Simulation summary

Compound & Space group & Method & Mixing enthalpy with respect to P63mc BAs and P63mc BP [meV/atom] \\
\hline
monoclinic B$_{4}$As$_{3}$P & Cm & optB86b-vdW & 13.55 \\